Computed values

crystal, space group, method, remark, mean electron effective mass [m_e]
Mg3Zn3S2Te4, P3m1, mBJ, -, 0.34
PbMgSSe, "R3m, No. 160", PBEsol, -, 0.27
NaZnP, P63/mmc, PBEsol, -, 0.13
Pb4MgS3Se2, I4mm, r2SCAN, -, 0.28
Pb₂Sn₂Se₂TeS, "Cm, No. 8", vdW-DF2, doubtful, 0.19
CdTlPSe, "R3m, No. 160", mBJ, -, 0.04
CaCu2Se2, P-3m1, PBEsol, -, 0.10
Sn₄AsI₃Br₂, "C2/m, No. 12", r2SCAN, -, 0.17
Lu₄Te₃S₃, "Pm, No. 6", r2SCAN, -, 0.48
CsRbAs₂F₈, "C2, No. 5", r2SCAN, -, 1.44
CaZrRhAl, "F4̄3m, No. 216", WC, -, 1.45
Sr₃S₂Te, "P3̄m1, No. 164", PBEsol, -, 0.37
La₃NOSeS, "Cm, No. 8", PBEsol, -, 0.85
In₄AlP₅, "Imm2, No. 44", HISS, -, 0.13
BaSr₃Cl₄F₄, "I4mm, No. 107", HSE06, -, 0.49
Fr₂PdH₆, "Fm3̄m, No. 225", PBEsol, -, 1.19
Al₄PAs₃, "Amm2, No. 38", PBEsol, -, 0.30
La₂PbSnO₆, "R3̄, No. 148", r2SCAN, -, 0.94
NaGaS2, I4/mcm, HISS, -, 0.27
Ga₅AlSb₅As, "P3m1, No. 156", HSE06, -, 0.11
Cs3Ag3Sb2, R-3m, PBEsol, -, 0.39
LiCuSc2S4, I-42m, PBEsol, -, 1.28
Ag₂CdThTe₄, "P2/m, No. 10", r2SCAN+SOC, -, 0.31
Ga3PAsSb, Cm, r2SCAN, -, 0.06